Calculated properties

Calculations on Si(111):H with one H on every top-layer Si atom, plus 1.7 adsorbed H per nm² (lateral cell area of 1.15 nm²) with r2SCAN+rVV10 (remark: a rebuilt layer, which a real surface needn't reach; this method missed its lab check on level shifts) yield an E_vac(modified) − E_vac(unmodified), each relative to the potential deep in the slab of 0.13 eV. With HSE06//r2SCAN+rVV10, we obtain for a restructured bare (001) surface of monoclinic HfO2 following exchange of 5.7 oxygen atoms per nm² for 2 Cl apiece (lateral cell area of 1.05 nm²) (remark: a rebuilt layer, which a real surface needn't reach) an E_vac(modified) − E_vac(unmodified), each relative to the potential deep in the slab of 0.40 eV. With HSE06//r2SCAN+rVV10, we obtain for reconstructed fluorinated β-Ga2O3(010) with terminal and bridging F after adsorption of 5.8 HF/nm² (lateral cell area of 1.37 nm²) (remark: a rebuilt layer, which a real surface needn't reach) an E_vac(modified) − E_vac(unmodified), each relative to the potential deep in the slab of -1.88 eV. Calculations on initially bare ZrO2(-111) (monoclinic phase) + 6.8 HF/nm² adsorbed (lateral cell area of 1.33 nm²) with HSE06//r2SCAN+rVV10 (remark: a rebuilt layer, which a real surface needn't reach) yield an E_vac(modified) − E_vac(unmodified), each relative to the potential deep in the slab of 0.67 eV. With HSE06//r2SCAN+rVV10, we obtain for AlN(10-10), with one F on each top Al and one H on each top N, after replacing 6.5 N per nm² by 3 F each (0.93 nm² cell) (remark: a rebuilt layer, which a real surface needn't reach) an E_vac(modified) − E_vac(unmodified), each relative to the potential deep in the slab of -0.59 eV. Calculations on the surface obtained by adsorbing 3.4 HBr per nm² on the bare (111) face of bixbyite-structured In2O3 (lateral cell area of 1.78 nm²) with r2SCAN+rVV10 yield an E_vac(modified) − E_vac(unmodified), each relative to the potential deep in the slab of 0.87 eV. With r2SCAN+rVV10, we obtain for a rearranged form of fluorinated rutile TiO2(110), with terminal F and bridging F, after replacing 5.2 O per nm² by 2 F each (1.15 nm² cell) (remark: a rebuilt layer, which a real surface needn't reach; sensitive to the slab's thickness) an E_vac(modified) − E_vac(unmodified), each relative to the potential deep in the slab of 0.41 eV. With rev-vdW-DF2//r2SCAN+rVV10, we obtain for H-covered InP(110) at a coverage of 10.9 H atoms/nm², starting from the clean surface (lateral cell area of 1.47 nm²) (remark: a rebuilt layer, which a real surface needn't reach; r2SCAN+rVV10 missed its lab check on level shifts) an E_vac(modified) − E_vac(unmodified), each relative to the potential deep in the slab of 0.21 eV. With rev-vdW-DF2//r2SCAN+rVV10, we obtain for initially bare Si0.5Ge0.5(100), with buckled dimers (p(2×2)), after adsorbing 0.8 HCl per nm² (1.23 nm² cell) (remark: one random arrangement of the alloy; r2SCAN+rVV10 missed its lab check on level shifts) an E_vac(modified) − E_vac(unmodified), each relative to the potential deep in the slab of 0.11 eV. Calculations on rearranged NH2/NH-terminated amorphous Si3N4 after adsorption of 1.7 HF/nm² (lateral cell area of 1.16 nm²) with r2SCAN+rVV10 (remark: a rebuilt layer, which a real surface needn't reach; one patch of a glass that a learned potential made) yield an E_vac(modified) − E_vac(unmodified), each relative to the potential deep in the slab of -0.07 eV. With rev-vdW-DF2//r2SCAN+rVV10, we obtain for initially clean rutile SnO2(110) with 1.6 O atoms per nm² each replaced by 2 Cl atoms (lateral cell area of 1.29 nm²) (remark: sensitive to the slab's thickness) an E_vac(modified) − E_vac(unmodified), each relative to the potential deep in the slab of 0.27 eV. Calculations on HCl-modified α-Al2O3(0001) (10.2 molecules/nm² adsorbed on the bare surface) (lateral cell area of 1.37 nm²) with HSE06//r2SCAN+rVV10 (remark: a rebuilt layer, which a real surface needn't reach) yield an E_vac(modified) − E_vac(unmodified), each relative to the potential deep in the slab of 2.12 eV. Calculations on wurtzite ZnO(0001) hydroxylated with 5.6 bridging OH per nm², after adsorption of 5.5 HCl per nm² (lateral cell area of 1.08 nm²) with RPBE//r2SCAN+rVV10 (remark: a rebuilt layer, which a real surface needn't reach; the polar slab has an unscreened field) yield an E_vac(modified) − E_vac(unmodified), each relative to the potential deep in the slab of 2.74 eV. Calculations on N adsorbed on clean Ge(100)-p(2×2) with tilted dimers, 9.4 atoms/nm² (lateral cell area of 1.28 nm²) with HSE06//r2SCAN+rVV10 (remark: a rebuilt layer, which a real surface needn't reach; r2SCAN+rVV10 missed its lab check on level shifts) yield an E_vac(modified) − E_vac(unmodified), each relative to the potential deep in the slab of -0.28 eV. Calculations on O-substituted monolayer MoS2 with 0.7 S atoms per nm² replaced (lateral cell area of 1.40 nm²) with rev-vdW-DF2//r2SCAN+rVV10 yield an E_vac(modified) − E_vac(unmodified), each relative to the potential deep in the slab of 0.07 eV. With rev-vdW-DF2//r2SCAN+rVV10, we obtain for a rearranged form of amorphous SiO2 with F, after adsorbing 4.1 HF per nm² (1.45 nm² cell) (remark: a rebuilt layer, which a real surface needn't reach; one patch of a glass that a learned potential made) an E_vac(modified) − E_vac(unmodified), each relative to the potential deep in the slab of -0.35 eV.